formula  space group  case  method  remark  result
monoclinic TiAu4  C2/m, No. 12  Co-on-Ti substitution (CoTi), 1-in-6 replacement  HSE06  -  density of states N(E) averaged over approximately EF ± 0.4 eV 0.256 states/eV per atom; spin polarisation of the electronic states near the Fermi level -5.13 %; net spin magnetic moment per cell 3.313 Bohr magnetons; maximum site-projected spin moment 2.075 Bohr magnetons
VMn2Zn  P4/mmm  -  SOGGA  doubtful  density of states N(E) averaged over approximately EF ± 0.4 eV 0.657 states/eV per atom; spin polarisation of the electronic states near the Fermi level -23.36 %; maximum site-projected spin moment 2.658 Bohr magnetons
trigonal RuAl6Si2  P31m, No. 157  neutral Si vacancy (VSi), supercell size: 27 atoms  r2SCAN  -  density of states N(E) averaged over approximately EF ± 0.4 eV 0.344 states/eV per atom
TaCoGe  Pnma  -  PBEsol  -  density of states N(E) averaged over approximately EF ± 0.4 eV 0.527 states/eV per atom
hexagonal WMo3Ru12  P-6m2, No. 187  neutral W antisite on the Ru site (WRu) (next to 2 Mo, 8 Ru and 2 W), supercell size: 48 atoms  PBEsol  -  density of states N(E) averaged over approximately EF ± 0.4 eV 0.951 states/eV per atom
tetragonal ZrPd7As2  I4/mmm, No. 139  Ta-on-Zr substitution (TaZr), 1-in-5 replacement  r2SCAN  -  density of states N(E) averaged over approximately EF ± 0.4 eV 0.440 states/eV per atom
HfIrCu4  F-43m  Ta substituting for Hf, 1 in 4  PBEsol  -  density of states N(E) averaged over approximately EF ± 0.4 eV 0.558 states/eV per atom
trigonal Pt7Zn2  P-31m, No. 162  -  MS2  -  density of states N(E) averaged over approximately EF ± 0.4 eV 0.710 states/eV per atom
orthorhombic TaNb2WSe8  Pmm2, No. 25  neutral native Ta interstitial (Ta_i), supercell size: 24 atoms  rVV10  -  density of states N(E) averaged over approximately EF ± 0.4 eV 0.341 states/eV per atom
hexagonal Hf3Zr3CoSb2  P-62m, No. 189  -  OFR2  -  density of states N(E) averaged over approximately EF ± 0.4 eV 0.814 states/eV per atom
tetragonal HfNi2Si2  I4/mmm, No. 139  -  r2SCAN  -  density of states N(E) averaged over approximately EF ± 0.4 eV 0.529 states/eV per atom
monoclinic Sb4Se3  C2/m, No. 12  -  TM  -  density of states N(E) averaged over approximately EF ± 0.4 eV 0.131 states/eV per atom